Calculated properties

reaction Zr(CH3C(CH2)CH3)Cp2Cl* → ZrCp2Cl* + CH3C(CH2)CH3* on Al-terminated D023-ZrAl3(110); optB88-vdW//rev-vdW-DF2 (remark: this method puts whole depositions too far uphill); energy change of the surface reaction, each species adsorbed on its own -0.65 eV
SiCl<sub>3</sub>CH<sub>3</sub>* → CH<sub>3</sub>* + SiCl<sub>3</sub>* step on the Ni/Si-terminated NiSi(010) slab (bulk axes ordered b < a < c); rev-vdW-DF2 (remark: not checked against measurements); energy change of the surface reaction, each species adsorbed on its own -0.90 eV
α-cristobalite SiO<sub>2</sub>(101) surface with 4.9 single silanol groups/nm², reaction O-GaMe2* + MeNH2 → O-GaMe(NHMe)* + CH4 (co-reactant's ligand exchange; following O-H* + GaMe3 → O-GaMe2* + CH4; the grafted Ga is bonded to one O and one OH of the surface), 1.63 nm² supercell; r2SCAN+rVV10 (remark: not checked against measurements); overall reaction energy ΔE (isolated reactants → isolated products) -0.31 eV; ΔE<sub>rxn</sub> (separated reactants → separated products, best site found) -0.81 eV; energy of the adsorbed products relative to the separated reactants, prior to desorption -0.40 eV; desorption energy of the gas-phase product 0.10 eV
the reaction CH3CH2OH* → CH3CH2O* + H* on Mo(110) precovered with 2.3 (EtCp) per nm², 1.75 nm² cell; RPBE//rev-vdW-DF2 (remark: not checked against measurements); energy change of the surface reaction, each species adsorbed on its own -1.16 eV
amorphous-phase Si<sub>2</sub>N<sub>2</sub>O, reaction Si-O + CH3OH → Si-OCH3 + H-O of one molecule with one Si-O bond, at one 1.63 Å bond selected for low transition-state and product energies, attacked Si coordinated by 3 O and 1 N, leaving O by 2 Si, Si–O–Si angle 120°; r2SCAN+rVV10 (remark: this method missed its lab check on reaction energies; a learned potential made the glass; the attacked bond doesn't fully break); reaction energy ΔE referenced to the isolated molecule and the bare glass, negative if favorable -0.69 eV
elementary step CCCC(CF)O* → CCCC(C)O* + F* on the Al/Cu-terminated θ-CuAl<sub>2</sub>(101) surface; r2SCAN+rVV10//rev-vdW-DF2 (remark: not checked against measurements; the surface itself rearranges); energy change of the surface reaction, each species adsorbed on its own -2.12 eV
the reaction cyclo[CH2CH2CH2CH2CH2CH]* → cyclo[CH2CH2CH2CH2CHCH]* + H* on Rh(100); rev-vdW-DF2 (remark: not checked against measurements); energy change of the surface reaction, each species adsorbed on its own -0.38 eV
dissociation of SiHF<sub>2</sub>* into SiHF* and F* on the Si-terminated HfSi(210) surface (lattice parameters b < c < a); RPBE//rev-vdW-DF2 (remark: not checked against measurements); energy change of the surface reaction, each species adsorbed on its own -0.26 eV
bare IrO2(110), etch step *Ir + *OH + HBr(g) → *Ir-Br + H2O(g) (HBr turning OH into H2O; once the site has reacted with 1 HBr), 1.20 nm² cell; r2SCAN+rVV10 (remark: not checked against measurements); overall reaction energy, separated reactants to separated products 0.61 eV; ΔE<sub>rxn</sub> (separated reactants → separated products, most favourable site found) -0.40 eV; ΔE<sub>rxn</sub> (separated reactants → adsorbed products, before desorption) -2.05 eV
amorphous-phase CaMgSi<sub>2</sub>O<sub>6</sub>, reaction Si-O + NH3 → Si-NH2 + H-O of one molecule with one Si-O bond, one scissile bond of 1.7 Å selected for a low-lying transition state, with 5 O around the target Si and 2 Si around the leaving O, whose other bond is at 126° to it; rev-vdW-DF2 on r2SCAN+rVV10 geometries (remark: the same calculation in r2SCAN+rVV10 missed its lab check on reaction energies; a learned potential made the glass; other bonds change too; the search is unsure in glasses with a metal); reaction energy ΔE referenced to the isolated molecule and the bare glass, negative if favorable 0.06 eV
elementary step Al(C<sub>2</sub>H<sub>5</sub>)Cl* + * → AlCl* + C<sub>2</sub>H<sub>5</sub>* on Al-terminated Ni<sub>2</sub>Al<sub>3</sub>(10-11); optB88-vdW//rev-vdW-DF2 (remark: this method puts whole depositions too far uphill); energy change of the surface reaction, each species adsorbed on its own -0.44 eV
otherwise clean Ge(001)-2×1, reaction SnH3* → SnH2* + H* (decomposition of an adsorbed fragment; the group's H moves to a surface Ge atom that is bonded to its site, and its Sn atom bonds to a surface Ge atom that is bonded to its site) at neighbouring atoms of two dimers in one row (Ge-SnH3 and Ge-H), 2.56 nm² cell; HSE06-D3(BJ)//r2SCAN+rVV10 (remark: not checked against measurements; a state with two lone dangling bonds may have a lower, spin-polarized form); E<sub>rxn</sub> -0.16 eV
reaction Al(CH3)* → Al* + CH3* on Al/Ir-terminated IrAl(110) precovered with 9.8 Al per nm², surface cell area 1.02 nm²; RPBE//rev-vdW-DF2 (remark: this method puts whole depositions too far uphill; an adsorbed state may be short-lived; the search may have missed a lower arrangement of the layer); energy change of the surface reaction, each species adsorbed on its own -0.28 eV
amorphous Y2O3, reaction Y-O + H2 → Y-H + H-O of one molecule with one Y-O bond, at one 2.49 Å bond picked as typical, with the attacked Y bonded to 5 O, and the leaving O to 4 Y at angles of 102°, 114° and 115° to the bond; PBE0-D3(BJ) on r2SCAN+rVV10 geometries (remark: the same calculation in r2SCAN+rVV10 missed its lab check on reaction energies; a learned potential made the glass; other bonds change too; the search is unsure in glasses with a metal; the molecule falls apart with no barrier); reaction energy ΔE referenced to the isolated molecule and the bare glass, negative if favorable 0.48 eV
AlH(CH<sub>3</sub>)I* → Al(CH<sub>3</sub>)I* + H* on Al/Cu-terminated η2-CuAl(001) (axes b < c < a); rev-vdW-DF2 (remark: this method puts whole depositions too far uphill); energy change of the surface reaction, each species adsorbed on its own 0.34 eV
reaction Ti(cyclo[CCHCHCHCH])(CH3)2(Cp)* → Ti(CH3)2(Cp)* + cyclo[CCHCHCHCH]* on Si-terminated C49-TiSi2(021) (axes a < c < b); r2SCAN+rVV10//rev-vdW-DF2 (remark: this method puts whole depositions too far uphill); energy change of the surface reaction, each species adsorbed on its own -0.20 eV
*SiI<sub>3</sub> → *SiI<sub>2</sub> + *I on the Si/Ti-terminated Ti<sub>5</sub>Si<sub>3</sub>(0001) facet; optB88-vdW//rev-vdW-DF2 (remark: not checked against measurements; the program warned about an electronic state); energy change of the surface reaction, each species adsorbed on its own -1.46 eV
the reaction Al(N(CH3)2)2(dmap)* → Al(N(CH3)2)2* + dmap* on Al-terminated NiAl(100), dmap: 1-dimethylamino-2-propoxide; r2SCAN+rVV10//rev-vdW-DF2 (remark: this method puts whole depositions too far uphill); energy change of the surface reaction, each species adsorbed on its own -0.38 eV
Si<sub>52</sub>N<sub>56</sub>H<sub>16</sub> supercell representing Si-rich amorphous SiN:H with 13 at% H, reaction Si-H + NH3 → Si-NH2 + H2 of one molecule with one Si-H bond, at one 1.48 Å Si–H bond selected for a low transition-state energy, attacked Si coordinated by 1 H and 3 N, leaving H by 1 Si; r2SCAN+rVV10 (remark: this method missed its lab check on reaction energies; the glass is a bond-switching model); reaction energy (relative to the gas-phase molecule and pristine glass, by-product in the gas phase, negative if exothermic) -0.65 eV
clean InAs(111)B-2×2, reaction Ga(CH3)3(g) → Ga(CH3)2* + CH3* (dissociative adsorption) at two atoms of one trimer (bare As and bare As), 1.92 nm² cell; rev-vdW-DF2//r2SCAN+rVV10 (remark: not checked against measurements; other bonds change too); reaction energy with the separated reactants as the zero of energy, to the product 0.33 eV
Ir(100): cyclo[CCHCH(O)CHCH]* → cyclo[CCCHCH(O)CH]* + H*; optB88-vdW//rev-vdW-DF2 (remark: not checked against measurements); energy change of the surface reaction, each species adsorbed on its own -0.04 eV
amorphous-phase GeSe<sub>2</sub>, reaction Se-Se + HCl → Se-Cl + H-Se of one molecule with one Se-Se bond, at one 2.4 Å bond picked for a low transition state, with the attacked Se bonded to 1 Ge and 1 Se, and the leaving Se to 1 Ge and 1 Se at an angle of 94° to the bond; rev-vdW-DF2 on r2SCAN+rVV10 geometries (remark: the same calculation in r2SCAN+rVV10 missed its lab check on reaction energies; a learned potential made the glass); reaction energy ΔE referenced to the isolated molecule and the bare glass, negative if favorable 0.72 eV
SiH<sub>3</sub>CH<sub>3</sub>* dissociation to CH<sub>3</sub>* and SiH<sub>3</sub>* on the silicon-terminated hexagonal MoSi<sub>2</sub>(10-11) surface; r2SCAN+rVV10//rev-vdW-DF2 (remark: not checked against measurements); energy change of the surface reaction, each species adsorbed on its own -0.97 eV
the reaction AlH2(N(CH3)3)* → AlH2* + N(CH3)3* on Pt(111); RPBE//rev-vdW-DF2 (remark: this method puts whole depositions too far uphill; a pose with a barely broken bond is lower; a bond is so stretched that an adsorbate may be little more than its pieces); energy change of the surface reaction, each species adsorbed on its own -2.31 eV